Computed values

## CH3 adsorbed on Mo(321)
optB88-vdW//rev-vdW-DF2 results
remark: the same calculation in rev-vdW-DF2 missed its lab check on binding energies
harmonic free energy of adsorption at 10 Pa (200 °C): -1.56 eV
harmonic free energy of adsorption at 10 Pa (300 °C): -1.33 eV
harmonic free energy of adsorption at 10 Pa (400 °C): -1.09 eV